Simulation summary

Compound  Space group  System  Theory  Remark  Result
bond scission of adsorbed SiClCH3 that gives CH3* and SiCl* on the Si-terminated (111) surface of NiSi2  -  -  harmonic transition-state theory on rev-vdW-DF2  this method missed its lab check on barriers  log10 of the forward rate constant in s⁻¹ (200 °C) -1.1; log10 of the forward rate constant in s⁻¹ (300 °C) 1.3; log10 of the forward rate constant in s⁻¹ (400 °C) 2.9; log10 of the backward rate constant in s⁻¹ (300 °C, per site at unit coverages) -0.2
a-AlN  -  reaction Al-N + H2 → Al-H + H-N of one molecule with one Al-N bond, at one 2.04 Å bond picked for a low transition state, with the attacked Al bonded to 4 N, and the leaving N to 4 Al at angles of 87°, 114° and 116° to the bond  r2SCAN on r2SCAN+rVV10 geometries  barely checked against measurements; a learned potential made the glass; probably about 0.2 eV too low, to judge by coupled cluster on molecules; the search is unsure in glasses with a metal  transition-state energy (relative to the free gas and the empty glass) 0.85 eV; activation barrier (from the molecule's lowest state beside the bond) 0.31 eV
bare Cu(111)  -  reaction [C2H5O]* + MoO2Cl2 → Cl* + [C2H5O]MoO2Cl at a full inhibitor layer of ethanol (bound by EtOH → C2H5O* + ½ H2; 4.7 per nm²), 1.48 nm² cell  r2SCAN+rVV10  -  reacting Mo-O distance at the transition state 2.01 Å; reacting Mo-Cl distance at the transition state 3.75 Å; reacting Cl-Cu distance at the transition state 2.26 Å
a-SiO2 with an OH site density of 4.1 sites/nm²  -  reaction OH* + Hacac → acac* + H2O (Hacac = acetylacetone (enol)), 1.45 nm² cell  ωB97M-V//r2SCAN+rVV10  r2SCAN+rVV10 missed its lab check on barriers; a higher saddle may lie on the way; one patch of a glass that a learned potential made; the slab has a lower form  activation barrier (from the adsorbed state) 1.43 eV; transition-state energy (relative to the separated reactants) 0.28 eV
gaseous MoBr(CO)3  -  name: bromotricarbonylmolybdenum  ωB97M-V//ωB97X-D3(BJ)  -  ground-state spin multiplicity 2
amorphous In-Ga-Zn oxide (In:Ga:Zn = 5:1:3)  -  O atom (bonded to 4 In; 3.65 Å from the defect) at interstitial H (charge -1; as a hydroxyl; nearest metals Zn at 2.7 Å, In at 2.8 Å, In at 2.8 Å, In at 2.8 Å and Zn at 2.9 Å)  HSE06 on r2SCAN geometries  such values missed their lab check; a learned potential made the glass; it may ionize in a larger cell; metals trap two of the electrons, and in HSE06 such forms are almost never as stable as charge +1; includes a lasting rearrangement of the glass  quadrupole coupling C_Q of ¹⁷O 2.23 MHz
surface reaction CH3OH(ad) → CH2OH(ad) + H(ad) on ethylbenzene-modified Ru(10-15) (1.8 molecules nm⁻²)  -  1.69 nm² cell, PhEt: ethylbenzene  r2SCAN+rVV10//rev-vdW-DF2  the same calculation in rev-vdW-DF2 missed its lab check on clean surfaces' barriers  activation barrier from the adsorbed reactant 0.47 eV; reverse activation barrier from the separately adsorbed products 0.85 eV
ZnInGaO4  R3m, no. 160  Al-for-Ga substitution, ordered model, neutral, 1e20 defects/cm³  HSE06 (partly with r2SCAN force constants) + T-matrix and Boltzmann transport  the same calculation in r2SCAN missed its lab check; the real, disordered material conducts heat much less well  mean phonon-defect scattering rate (0.5 THz) 0.0025 ns⁻¹; mean phonon-defect scattering rate (1 THz) 0.039 ns⁻¹; mean phonon-defect scattering rate (1.5 THz) 0.20 ns⁻¹; mean phonon-defect scattering rate (2 THz) 0.64 ns⁻¹; mean phonon-defect scattering rate (3 THz) 5.8 ns⁻¹; mean phonon-defect scattering rate (4 THz) 4.5 ns⁻¹
amorphous InGaZnO_x (In/Ga/Zn molar ratio 1/4/1)  -  Ga atom (bonded to 4 O at 1.83 to 1.96 Å), defect-free, quenched sample 2  r2SCAN with semicore states  such values missed their lab check; a learned potential made the glass  quadrupole coupling C_Q of ⁷¹Ga 24.9 MHz
4H-SiC  P63mc, no. 186  Ti in an interstitial position, 4H polytype, charge +3, spin 1/2, about Cs symmetry, nucleus: Ti with 6 C at 1.96 to 2.42 Å and 6 Si at 2.23 to 2.54 Å, part of the defect and with the most spin  DD-PBE0 on HSE06 geometries  transition-metal guests' couplings missed their lab check; much of the isotropic part may be the PAW potential's error; the orbital term is left out, and may be large  isotropic ⁴⁷Ti hyperfine coupling a 22.1 MHz
amorphous Ga2O3  -  Ga atom (bonded to 4 O and 1 H; to 5 O without the defect; 2.17 Å from the defect) at interstitial H (charge -1; as H on metal; nearest metals Ga at 1.6 Å, Ga at 2.2 Å, Ga at 2.5 Å, Ga at 2.6 Å and Ga at 3.2 Å)  HSE06 on r2SCAN geometries  such values missed their lab check; a learned potential made the glass; usually not the lowest form at this charge; includes a lasting rearrangement of the glass  quadrupole coupling C_Q of ⁷¹Ga 20.1 MHz
bare TiN(100)  -  reaction [C2H6N]* + Ru(chd)(CO)3 → [C2H6N]Ru(chd)(CO)2* + CO (Ru(chd)(CO)3 = tricarbonyl(1,3-cyclohexadiene)ruthenium) at a full inhibitor layer of bis(dimethylamino)dimethylsilane (bound by SiMe2(NMe2)2 → SiC4H12N* + C2H6N*; 1.1 per nm²), 1.78 nm² cell, gas at 10 Pa  transition-state theory on r2SCAN+rVV10  not checked against measurements; a spectator ligand has slipped on or left its metal; from a constrained structure, not a true saddle; its electronic state is in doubt; the true top may be higher; with estimated vibrations  log10 of the net rate per site in s⁻¹, ignoring competing reactions (150 °C) -20.0; log10 of the net rate per site in s⁻¹, ignoring competing reactions (250 °C) -16.8; log10 of the net rate per site in s⁻¹, ignoring competing reactions (350 °C) -14.5
WSi2  I4/mmm, no. 139  suspended 0.48 nm diameter [110]-oriented nanowire, 6 atoms per repeat, as W2Si4  RPBE on rescaled r2SCAN geometries  this method missed its lab check on elements' work functions; partly reconstructed from the ideal cut; run without spin, though it may be magnetic  work function 4.39 eV
aqueous Si–O hydrolysis (cluster: Si(OH)3-OSiH3, model for: SiO2, reagent: H2O, assisting species: H2SO4)  -  3 further explicit waters, etchant at 1 mol/L, its parts already together, associative path  LC-ωPBE-D3(BJ)/SMD//B3LYP-D4  this method missed its lab check; in ωB97M-V/SMD it lies below a neighboring minimum, so is no barrier from that side  Gibbs energy of the second transition state relative to the separated reactants (H transfer, 25 °C) 68.3 kJ/mol; Gibbs energy of the third transition state relative to the separated reactants (Si-O breaks, 25 °C) 74.8 kJ/mol
gaseous TaCl5(NH2Me)  -  -  PBE0-D3(BJ)  -  shortest Ta-Cl distance (centre to ligand) 2.269 Å; longest Ta-Cl distance (centre to ligand) 2.332 Å; Ta-N distance (centre to ligand) 2.328 Å; intrinsic atomic orbital charge on the central Ta 1.33 e; Bader charge on the central Ta 2.68 e
Sc(N(CH3)2)2 adsorbed on Al/Sc-terminated Al3Sc(111)  -  -  rev-vdW-DF2  -  net Bader charge on the adsorbate 0.05 e; work function change on adsorption (one adsorbate per 1.16 nm²) -1.16 eV; highest harmonic wavenumber of the adsorbate 3005 cm-1